Simulation summary

Compound & Space group & Case & Method & Remark & Formation energy [eV] \\
\hline
NbFeSb half-Heusler & - & neutral Sb-on-Nb antisite (Sb_Nb), supercell size: 24 atoms, reference: pure elements & MS2 & - & 1.35 \\
rhombohedral InGa5N6 & R3, No. 146 & neutral N-site vacancy (V_N) (site 3 of 4), supercell size: 24 atoms, reference: pure elements & MACE-MPA-0 (machine-learned potential) & - & 2.58 \\
triclinic Cd4Hg2S3Se3 & P1, No. 1 & neutral Se-site vacancy (V_Se) (next to 3 Cd and 1 Hg), supercell size: 24 atoms, reference: pure elements & r²SCAN & - & 2.06 \\
tetragonal NbCo2Al & P4/mmm, No. 123 & neutral Co-on-Nb antisite (Co_Nb), supercell size: 32 atoms, reference: pure elements & GGA-PBEsol & - & 0.05 \\
monoclinic In5P3As2 & Cm, No. 8 & neutral P-site vacancy (V_P) (site 2 of 2), supercell size: 30 atoms, reference: pure elements & r²SCAN & - & 2.90 \\
rhombohedral Li2ZrTeO6 & R3, No. 146 & neutral O-site vacancy (V_O) (3-fold site), supercell size: 40 atoms, reference: pure elements & MACE-MPA-0 (machine-learned potential) & - & 2.90 \\
rhombohedral Au5Sn & R32, No. 155 & neutral Au-site vacancy (V_Au) (next to 10 Au and 2 Sn), supercell size: 24 atoms, chemical potential limit: Sn-rich & GGA-PBEsol & doubtful & 0.45 \\
monoclinic Ti3Co4Al5 & Pm, No. 6 & neutral Al-on-Ti antisite (Al_Ti) (site 2 of 3), supercell size: 24 atoms, reference: pure elements & AM05 & doubtful: it includes the strain energy of another functional's geometry & 0.68 \\